Computed values

orthorhombic PbTe<sub>2</sub>(001) surface (space group Pnnm), film thickness 9.5 Å | PBEsol | electron affinity: 3.97 eV
monoclinic CaZnP(001) surface (space group C2/m), film thickness 6.3 Å | r2SCAN | electron affinity: 1.89 eV
rhombohedral Sb<sub>2</sub>SSe<sub>2</sub> (space group R-3m), sheet, 2-layer | HSE06+D3 | electron affinity: 4.80 eV
orthorhombic ordered Mg<sub>0.5</sub>Hg<sub>0.5</sub>S(010) surface (space group Pmc2<sub>1</sub>), film thickness 14.0 Å | PBEsol | electron affinity: 4.81 eV
ZrSn<sub>2</sub>Se<sub>6</sub>, sheet | PBEsol | electron affinity: 5.82 eV
triclinic KBr<sub>3</sub>(001) surface (space group P-1), film thickness 21.0 Å | PBEsol | electron affinity: 4.43 eV
rhombohedral YScCS(11-20) surface (space group R3m), film thickness 5.3 Å | PBEsol | electron affinity: 3.15 eV
tetragonal Ba<sub>2</sub>InO<sub>3</sub>Cl(100) surface (space group P4/nmm), film thickness 10.5 Å | HISS | electron affinity: 2.12 eV
tetragonal ordered HgSe<sub>0.4</sub>Te<sub>0.6</sub>(100) surface (space group I-4m2), film thickness 9.0 Å | TM | electron affinity: 4.39 eV
HgI<sub>2</sub>, sheet | HSE06 | electron affinity: 4.18 eV
tetragonal ordered In<sub>0.5</sub>Ga<sub>0.5</sub>As(100) surface (space group P-4m2), film thickness 6.2 Å | PBEsol | electron affinity: 4.72 eV
TeSe2, sheet | PBEsol | electron affinity: 5.08 eV
orthorhombic ordered BaS<sub>0.2</sub>Se<sub>0.8</sub>(100) surface (space group Immm), film thickness 9.2 Å | GAM | electron affinity: 1.95 eV
tetragonal Cu<sub>2</sub>MoSe<sub>4</sub> (space group P-42m), sheet, 1 ML | LDA | electron affinity: 4.53 eV
ordered W<sub>0.6</sub>Mo<sub>0.4</sub>S<sub>2</sub>, neutral W-on-Mo antisite defect (site 1 of 2) in a sheet, supercell of 30 atoms | r2SCAN+rVV10 | electron affinity: 4.14 eV
rhombohedral Ba<sub>2</sub>AuP(11-20) surface (space group R-3m), film thickness 13.9 Å | HSEsol+SOC | electron affinity: 2.59 eV
tetragonal Cs<sub>2</sub>TiClBr<sub>5</sub>(100) surface (space group I4mm), film thickness 3.7 Å | HSE06 | electron affinity: 3.99 eV
Ga2AlP3 (space group Cc), (010) surface, 11.6 Å film | HSEsol | electron affinity: 4.11 eV
KLiCrO4 (space group I-4), (100) surface, 8.3 Å film | r2SCAN+rVV10 | electron affinity: 4.01 eV
monoclinic Y<sub>2</sub>OS<sub>2</sub>(001) surface (space group P2<sub>1</sub>/c), film thickness 10.1 Å | r2SCAN+rVV10 | electron affinity: 3.37 eV
BiK2Rb (space group P-6m2), (11-20) face, 12.4 Å film | WC | electron affinity: 1.55 eV
orthorhombic Sc<sub>2</sub>S<sub>2</sub>Te(010) surface (space group Immm), film thickness 10.1 Å | LDA | electron affinity: 4.57 eV
monoclinic CaMgTaN<sub>3</sub>(001) surface (space group P2<sub>1</sub>/m), film thickness 7.7 Å | r2SCAN | electron affinity: 3.10 eV
orthorhombic CaO<sub>2</sub>(001) surface (space group Immm), film thickness 6.8 Å | SCAN+rVV10 | electron affinity: 1.64 eV